An O atom (bonded to 4 In; 3.60 Å from the defect) at interstitial H (charge -1; as a hydroxyl; nearest metals Zn at 2.3 Å, In at 2.5 Å, Ga at 2.6 Å, In at 2.8 Å and In at 3.4 Å) in amorphous InGaZnO_x (In/Ga/Zn molar ratio 3/2/1) was studied in DFT-r2SCAN (remark: not checked against measurements; a learned potential made the glass; it may ionize in a larger cell; metals trap two of the electrons, and in HSE06 such forms are almost never as stable as charge +1; without the cell's charged background, about 0.2 eV higher per unit of positive charge; with the core hole its sign may differ), where its initial-state O 1s binding-energy shift (relative to its element's mean in the defect-free film) equals -0.09 eV and its initial-state O 1s binding-energy shift (relative to the same atom without the defect) equals -0.61 eV. An O atom (in C2H7OSi; bonded to H and Si; accepting an H bond from O, donating an H bond to O) of the adsorbed product of the step O-SiMe2(NMe2)* + H2O → O-SiMe2(OH)* + HNMe2 (earlier: SiMe2(NMe2)2 binds at O-H and loses NMe2 as HNMe2) on hydroxylated α-Al2O3(0001) slab carrying 15.3 bridging OH groups per square nanometer of surface (θ = 0.73 nm⁻²) was studied in HSE06 ΔSCF on r2SCAN+rVV10 geometries (remark: its lab check passed, but had no case like this; the product may have lower forms), where its core-level O 1s binding energy (from the vacuum level of the adsorbate-free surface, calibrated to one measured line) equals 536.06 eV and its core-level O 1s binding-energy shift (relative to the substrate's own line) equals 1.90 eV. Al(CH3)I2 adsorbed on the Cu(111) surface was studied in rev-vdW-DF2 (remark: this method missed its lab check), where its adsorption energy (negative if bound) equals -2.24 eV and its formation energy (against Al(s), CH4(g), HI(g) and H2(g)) equals -3.53 eV. Within HSE06-D3//r2SCAN+rVV10, B(OEt)3 adsorbed on α-cristobalite SiO2(101) with 4.9 single silanols per nm² (molecular adsorbate, areal density 0.61 nm⁻²) (remark: the same calculation in r2SCAN+rVV10 missed its lab check) is found to have an adsorption energy (negative if bound) of -1.03 eV. The initial uptake of AsH3 with no inhibitor on adsorbate-free Si(100) with dimers buckled in a p(2×2) pattern relative to a-SiO2 (OH coverage 4.1 nm⁻²) (precursor partial pressure 10 Pa) was studied in transition-state theory on HSE06-D3(BJ)//r2SCAN+rVV10 (no better than guessing on published processes) (remark: r2SCAN+rVV10 missed its lab check on sticking probabilities; first steps on ideal surfaces, not a film's selectivity; one patch of a glass that a learned potential made; the limits are for a further step that takes 1 s or no time; the slab has a lower form; this approach missed its lab check on selectivity), where its lower limit of log10 of the uptake rate on bare Si over that on SiO2 (400 °C) equals 15.8, its lower limit of log10 of the uptake rate on bare Si over that on SiO2 (500 °C) equals 13.3, its lower limit of log10 of the uptake rate on bare Si over that on SiO2 (600 °C) equals 10.3, its upper limit of log10 of the uptake rate on bare Si over that on SiO2 (400 °C) equals 20.4, its upper limit of log10 of the uptake rate on bare Si over that on SiO2 (500 °C) equals 17.3 and its upper limit of log10 of the uptake rate on bare Si over that on SiO2 (600 °C) equals 16.2. The reaction Si (adatom) + Sb (top layer) → Si (top layer) + Sb (adatom) (incorporation of an adatom) on otherwise bare Si(001)-2×1 surface with a full top layer of Sb atoms (lateral cell area of 2.36 nm²) was studied in HSE06-D3(BJ)//r2SCAN+rVV10 (remark: not checked against measurements; includes a rearrangement of the surface; its electronic state is in doubt), where its incorporation energy (negative if favourable) equals -0.26 eV. Within DFT-r2SCAN, wurtzite Al0.67Sc0.33N with Gd on 4.17% of the cation sites (stress-free, one quasi-random Al30Sc16Gd2N48 cell) (remark: the same calculation in r2SCAN+rVV10 missed its lab check) is found to have an electromechanical coupling kt² of 20.0 %. Within r2SCAN+rVV10, RuO4 adsorbed on a full inhibitor layer of ethanethiol (bound by EtSH → C2H5S* + ½ H2; 6.3 per nm²) on clean ruthenium (0001) surface (slab cell with a surface area of 1.57 nm²) (remark: not checked against measurements; it binds more strongly between the inhibitors; the adsorbed precursor is ionized, so this holds only at about one per cell) is found to have a molecular adsorption energy (negative if bound) of -1.46 eV. P substituting for Ti at the coincidence interface of C54 TiSi2(001) with Si-terminated 3C-SiC(111) (one solute atom per 0.59 nm², matched at 3:7 surface cells, rotated by 10.7°, SiC strained by 1.6% and 1%, with a the shortest axis and c the longest) was studied in DFT-PBEsol (remark: the same calculation in r2SCAN missed its lab check; an idealized interface, with no sites tried inside the SiC; the two sides sheared, so it depends on the coverage), where its Rice-Wang change in the work of separation per solute atom (negative if embrittling) (solute on the TiSi2 fracture surface) equals -1.06 eV. Within harmonic transition-state theory on optB88-vdW//rev-vdW-DF2, the surface reaction CH2CH(ads) + O(ads) → C2H2(ads) + OH(ads) on Rh(211) (remark: the same calculation in rev-vdW-DF2 missed its lab check on barriers) is found to have a log10 of the forward rate constant in s⁻¹ (200 °C, per site at unit coverages) of 1.0, a log10 of the forward rate constant in s⁻¹ (300 °C, per site at unit coverages) of 3.0, a log10 of the forward rate constant in s⁻¹ (400 °C, per site at unit coverages) of 4.4 and a log10 of the backward rate constant in s⁻¹ (300 °C, per site at unit coverages) of -1.1. An O atom (bonded to 4 In; 3.12 Å from the defect) at an O vacancy holding two H (charge +2; as one H on metal and a hydroxyl; the missing O was bonded to 4 In; nearest metals In at 2.0 Å, In at 2.1 Å, In at 2.4 Å, In at 2.6 Å and In at 3.5 Å) in amorphous ternary oxide containing indium and zinc in a mole ratio of 1 to 1 was studied in LAK on r2SCAN geometries (remark: such values missed their lab check; a learned potential made the glass), where its quadrupole coupling C_Q of ¹⁷O equals 1.34 MHz. Within RPBE on rescaled rev-vdW-DF2 geometries, substitutional Ge at the Ir site 0.6 Å below the Si-terminated IrSi(011) surface (b < a < c setting, Ge relaxes off-site) (remark: the same calculation in rev-vdW-DF2 missed its lab check on pure metals; metastable, as the impurity lies lower away from the site) is found to have a substitution energy (Ge taken from solid Ge, Ir returned to solid Ir) of 0.75 eV. Within DFT (LDA), perovskite-type CaTiO3 in which magnesium replaces 1 of the calcium atoms in 8 formula units (stress-free, space group Pm, pseudocubic axes a ≤ b ≤ c, single domain at 0 K and fixed strain) (remark: the same calculation in r2SCAN+rVV10 missed its lab check; the cell is polar, so this may be a frozen ferroelectric's response; r2SCAN+rVV10 overestimates undoped CaTiO3's permittivity) is found to have a permittivity between fields of ±1 MV/cm (along b) of 129, a polarization induced by 1 MV/cm (along b) of 11.29 μC/cm² and an energy density stored at 1 MV/cm (along b) of 5.21 J/cm³. perovskite SrTiO3 ((110) film at +0.5% biaxial strain, space group Cc, pseudocubic axes a ≤ b, single domain at 0 K and fixed strain) was studied in DFT-PBEsol (remark: the same calculation in r2SCAN+rVV10 missed its lab check; functionals disagree on how polar it is; seems to include a switch that may be irreversible; the cell is polar, so this may be a frozen ferroelectric's response; omits the quantum motion that keeps real SrTiO3 non-polar), where its permittivity between fields of ±1 MV/cm (normal to the film) equals 297, its polarization induced by 1 MV/cm (normal to the film, in the stiffer sense) equals 10.25 μC/cm² and its energy density stored at 1 MV/cm (normal to the film, in the stiffer sense) equals 4.31 J/cm³. Mn at the W position in 2H-WSe2 was studied in DFT-HSE06, where its distance from the Mn atom to its nearest neighbour, Se (charge +1) equals 2.46 Å, its displacement of the Mn atom from the lattice site (charge +1) equals 0.01 Å, its distance from the Mn atom to its nearest neighbour, Se (charge 0) equals 2.46 Å, its displacement of the Mn atom from the lattice site (charge 0) equals 0.08 Å, its distance from the Mn atom to its nearest neighbour, Se (charge -1) equals 2.44 Å and its displacement of the Mn atom from the lattice site (charge -1) equals 0.11 Å. Within r2SCAN+rVV10, one Ag atom on suspended single-layer 1H-MoSe2 with a vacancy cluster of one Mo plus three nearest-neighbour Se atoms, cut from the top face (initial adsorption site, atom arriving from below) (remark: this method missed its lab check) is found to have a height above the sheet's mid-plane of -2.02 Å. WS2 (5 ML, AbA BcB AbA BaB AcA stacking) (anion positions in capital letters, lowest atomic plane first) was studied in HSE06-D3(BJ) on r2SCAN+rVV10 geometries (remark: not checked against measurements), where its electrostatic potential step (vacuum above minus below) equals -47.4 mV and its out-of-plane 2D polarization (positive upward) equals -0.420 pC/m. The reaction Si-N + HBr → Si-Br + H-N of one molecule with one Si-N bond in non-crystalline Si2N2O (attack at Si bearing 1 O and 3 N, on one 1.87 Å bond picked for its low-lying product, the leaving N shared by 3 Si at 89° and 153° to the bond) was studied in r2SCAN+rVV10 (remark: a learned potential made the glass), where its zero-point correction to the energy of the molecule beside the bond before it reacts (relative to the free gas and the empty glass) equals 0.08 eV, its zero-point correction to the transition-state energy (relative to the free gas and the empty glass) equals -0.01 eV and its zero-point correction to the reaction energy (from the free gas and the empty glass) equals 0.19 eV. Within B2GP-PLYP-D3(BJ)//ωB97X-D3(BJ), the gas-phase dissociative electron attachment e⁻ + GeCpMe3 → GeCpMe2 + CH3⁻ (remark: not checked against measurements) is found to have a thermochemical threshold energy at 0 K of 3.42 eV. Within r2SCAN+rVV10, the band of the O-H stretch of OH bonded to Hf (one mode per cell) on amorphous HfO2 with 6.7 OH per nm² (1.2 nm² cell) (remark: one small patch, and a learned potential made the glass) is found to have a mean length of the stretching bonds of 0.959 Å and a Cartesian force constant between the bond's two atoms (along the bond) of 50.8 eV/Å². Within HISS + one-dimensional multiphonon theory with HSE06 coupling, a substitutional Zn dopant adjacent to a substitutional Pt dopant in diamond cubic Si in Fd-3m, no. 227 (total magnetization (μB): 0 for q = 0, 1 for q = -1) (remark: from an extrapolated curve; such values missed their lab check badly, and real capture can be far faster) is found to have a direct multiphonon capture cross-section at 300 K (electron capture at charge 0) of 4.5e-16 cm². Within r2SCAN-D4//ωB97X-D3(BJ), gaseous Co(MeCp)(CO)2 (name: dicarbonyl(methylcyclopentadienyl)cobalt) (remark: not checked against measurements; the double hybrid and the other functionals disagree) is found to have an adiabatic electron affinity of 0.60 eV and an anion vertical detachment energy of 1.22 eV. Within rev-vdW-DF2, the surface reaction C2H2(ads) → CHC(ads) + H(ads) on NiAl(110) (Al/Ni termination, Al precoverage 12.8 nm⁻²) (lateral cell area: 0.94 nm²) (remark: this method missed its lab check on clean surfaces' barriers; the barrier may be too high, as the path starts above the reactants' lowest state) is found to have an activation barrier from the adsorbed reactant of 1.47 eV, an energy of the transition state relative to the gas-phase reactant of -0.48 eV and an energy of the transition state less that on the clean surface, both relative to the gas of 0.25 eV. Within transition-state theory on r2SCAN+rVV10, the reaction Si-O + H2O → Si-OH + H-O of one molecule with one Si-O bond in amorphous Al2SiO5 (at one 1.66 Å bond picked as typical, with the attacked Si bonded to 4 O, and the leaving O to 1 Si and 2 Al at angles of 106° and 116° to the bond) (remark: not checked against measurements; a learned potential made the glass; other bonds change too; may be several orders of magnitude too high; the search is unsure in glasses with a metal; the highest of 2 saddles; includes the molecule's move from another atom, where it may react more easily; rough, as the saddle's unstable mode wasn't resolved; the attacked bond doesn't fully break; a higher saddle may lie on the way; no tunnelling or back reaction) is found to have a log10 of the rate constant in s⁻¹ (once the molecule is beside the bond, 25 °C) of -22.5.